the reaction HCOOH* → HCOO* + H* on Rh(111) precovered with 1.3 acac per nm², 1.57 nm² cell, acac: acetylacetonate / RPBE//rev-vdW-DF2 (remark: any barrier to entering the layer is left out) / energy of the transition state relative to the gas-phase reactant 0.38 eV
reaction Ru(PhEt)(chd)* → Ru(PhEt)* + chd* on Ru(10-15) precovered with 5.9 O per nm², 1.69 nm² cell, PhEt: ethylbenzene, chd: 1,3-cyclohexadiene / r²SCAN+rVV10//rev-vdW-DF2 (remark: the same calculation in rev-vdW-DF2 missed its lab check on clean surfaces' barriers; the barrier may be far too high, as the path may not begin at the reactant's lowest pose; the layer rearranges into a higher form than its reference, and a lower one may exist; the search may have missed a lower arrangement of the layer; only an estimate, as no saddle converged) / energy of the transition state relative to the gas-phase reactant -2.75 eV / energy of the transition state less that on the clean surface, both relative to the gas 2.95 eV
surface reaction (CH3)3CNH2_ads → CH3C(CH2)(CH3)NH2_ads + H_ads on Mo(110) with 10.7 × 10¹⁴ cm⁻² of preadsorbed O, slab area 1.12 × 10⁻¹⁴ cm² per cell / RPBE//rev-vdW-DF2 (remark: the layer has a lower arrangement that the search missed; the layer rearranges into a higher form than its reference, and a lower one may exist; any barrier to entering the layer is left out) / energy of the transition state relative to the gas-phase reactant 1.02 eV